Simulation summary

formula, space group, case, method, theoretical VBM–CBM gap [eV], observed
GaS₂, Cc, -, r²SCAN+rVV10, 2.00, -
PbNi₂Gd₃, Pmmn, -, DFT-r2SCAN, 0.00, -
Ru3Pt3Ga, P4/nmm, -, DFT-r2SCAN, 0.00, -
Al₂O₃, Cmc2₁, -, DFT-r2SCAN, 4.97, "Al2O3 (α (sapphire), R-3c): band gap 8.8 eV"
SrN₂, C2/c, -, DFT-HSE06, 0.00, -
Ge, R3̄c, -, DFT-HSE06, 0.00, -
ordered Mg₀.₈Cd₀.₂S, I4̄m2, -, DFT-HSE06, 3.74, -
Na13Sn4TcO18, C2, start: HSE06, GW (G0W0 from HSE06), 2.67, -
Cu₂Sr₂O₅, Pbam, -, DFT-r2SCAN, 0.00, -
CuAgF₄, P2₁, -, DFT-HSE06, 2.59, -
PtSnS2, Pc, -, r²SCAN+rVV10, 0.89, -
Sc₂CaK₂Te₅, R3m, -, DFT-HSE06, 0.90, -
Ba3Ca2O5, P1, -, DFT-r2SCAN, 1.89, -
TaRuNa₂O₆, P2₁/c, -, DFT-HSE06, 1.45, -
Ru₂Cr₂O₁₁, Pmmn, -, r²SCAN+U+rVV10, 0.00, -
C₆H₄N₆Se₂, P1̄, -, DFT-HSE06, 0.00, -